We ran r2SCAN ΔSCF on r2SCAN+rVV10 geometries on a surface Al atom (bonded to 3 O, and to Cl of the adsorbate; 0.2 Å below the adsorbate-free surface's top heavy atom) beside intact adsorbed AlMe2Cl on pristine am-Al2O3 surface (0.90 nm⁻² coverage) (remark: its lab check passed, but had no case like this; one small patch, and a learned potential made the glass; its calibration, in a metal, may not carry over; at best metastable, as a reacted form is lower) and found that its core-level Al 2p3/2 binding energy (from the vacuum level of the adsorbate-free surface, calibrated to one measured line) is 80.04 eV.